When a neutral As vacancy in ZrRuAs [P-62m] (site 1a at 0 0 0, As-rich) is calculated with r²SCAN, the formation energy is 1.9 eV.
When a neutral O-site vacancy in SrMnIrO$_6$ [No. 149] (O-rich) is calculated with r2SCAN+U, the formation energy is 2.6 eV.
We ran r²SCAN on a neutral Si-site vacancy in 2H-silicon carbide [No. 186] (Si-rich) and found that its formation energy is 7.6 eV.
When a neutral Te-site vacancy in telluronevskite (Bi$_3$TeSe$_2$) (Te-rich) is calculated with r2SCAN+rVV10, the formation energy is 2.0 eV.
We ran r²SCAN on a neutral S-site vacancy in Zn$_4$BeS$_5$ [No. 119] (site 2c at 0 0.5 0.25, S-rich) and found that its formation energy is 3.9 eV.
We ran r²SCAN on a neutral Sc-site vacancy in NdScSi [No. 139] (Sc-rich) and found that its formation energy is 1.6 eV.
When a neutral C-site vacancy in C$_2$H$_5$KN$_3$O$_4$PS [No. 2] (site 2i at 0.29 0.5 0.36, C-rich) is calculated with r2SCAN+rVV10 (remark: ends as another defect, in which one N atom has moved into the empty site), the formation energy is 3.9 eV.
When a neutral Y-site vacancy in YCoGa [No. 62] (Y-rich) is calculated with r²SCAN, the formation energy is 3.2 eV.
When a neutral Sr-site vacancy in SrMn$_4$O$_8$ [No. 12] (Sr-rich) is calculated with r2SCAN+U, the formation energy is 7.9 eV.
We ran r2SCAN+rVV10 on a neutral H vacancy in BaC2O4·2H2O [P21/c] (site 4e at 0.46 0.24 0.47, H-rich) and found that its formation energy is 3.0 eV.
When a neutral Zr-site vacancy in Zr$_5$Ge$_4$ [No. 92] (site 4a at 0.17 0.17 0, Zr-rich) is calculated with r²SCAN, the formation energy is 2.8 eV.
We ran r²SCAN on a neutral O vacancy in La8Cu7O19 [C2/c] (site 8f at 0.05 0.47 0.97, O-rich) and found that its formation energy is 2.1 eV.
When a neutral S-site vacancy in hafnium trisulfide [No. 11] (site 2e at 0.03 0.25 0.83, S-rich) is calculated with r2SCAN+rVV10, the formation energy is 0.5 eV.
We ran r²SCAN on a neutral K-site vacancy in KSb(PO$_4$)$_2$ [No. 148] (K-rich) and found that its formation energy is 6.7 eV.
We ran r²SCAN on a neutral P-site vacancy in CuTa$_2$(P$_2$O$_7$)$_3$ [No. 14] (site 4e at 0.19 0.6 0.34, P-rich) and found that its formation energy is 10.3 eV.
When a neutral Mn-site vacancy in Mn$_2$Ge [No. 194] (site 2c at 1/3 2/3 0.25, Mn-rich) is calculated with r²SCAN, the formation energy is 0.4 eV.
We ran r²SCAN on a neutral Rh vacancy in Ti2Ni9Rh [P4/mmm] (Rh-rich) and found that its formation energy is 0.9 eV.
We ran r²SCAN on a neutral Pd-site vacancy in L12 FePd$_3$ (Pd-rich) and found that its formation energy is 1.5 eV.
We ran r²SCAN on a neutral O-site vacancy in Ta$_{12}$MoO$_{33}$ [No. 5] (site 2b at 0 -0.0 0.5, O-rich) and found that its formation energy is 5.0 eV.
We ran r²SCAN on a neutral Cu-site vacancy in L11 PtCu (Cu-rich) and found that its formation energy is 1.0 eV.
When a neutral P-site vacancy in β-zinc diphosphide [No. 14] (site 4e at 0.08 0.74 0.89, P-rich) is calculated with r²SCAN, the formation energy is 2.6 eV.
We ran r²SCAN on a neutral O-site vacancy in Lu$_2$BiO$_2$ [No. 139] (O-rich) and found that its formation energy is 6.6 eV.
We ran r2SCAN+rVV10 on a neutral Sn-site vacancy in Ba$_3$Sn$_2$P$_4$ [No. 14] (site 4e at 0.32 0.74 0.89, Sn-rich) (remark: ends as P on Sn's site beside a vacancy of P) and found that its formation energy is 1.3 eV.
We ran r2SCAN+rVV10 on a neutral Sn-site vacancy in Sn$_4$As$_3$ [No. 166] (site 6c at 0 0 0.29, Sn-rich) and found that its formation energy is 0.7 eV.
When a neutral Rh-site vacancy in L12 VRh$_3$ (Rh-rich) is calculated with r²SCAN, the formation energy is 2.9 eV.
We ran r²SCAN on a neutral Al vacancy in Ti3AlC [Pm-3m] (Al-rich) and found that its formation energy is 3.9 eV.
When a neutral Gd vacancy in Gd2Mo3O12 [C2/c] (Gd-rich) is calculated with r²SCAN, the formation energy is 14.7 eV.
We ran r2SCAN+rVV10 on a neutral Hf-site vacancy in Hf$_2$Te$_3$ [No. 148] (site 3a at 0 0 0, Hf-rich) and found that its formation energy is 0.1 eV.
We ran r2SCAN+U on a neutral Ti-site vacancy in Sr$_3$TiVO$_7$ [No. 107] (Ti-rich) and found that its formation energy is 8.6 eV.
When a neutral W-site vacancy in WMo$_3$Se$_8$ [No. 187] (W-rich) is calculated with r2SCAN+rVV10, the formation energy is 5.4 eV.
We ran r2SCAN+rVV10 on a neutral Al-site vacancy in Al$_2$Te$_5$ [No. 12] (Al-rich) and found that its formation energy is 2.7 eV.
When a neutral Ba-site vacancy in cubic BaNbO$_3$ (Ba-rich) is calculated with r²SCAN, the formation energy is 2.8 eV.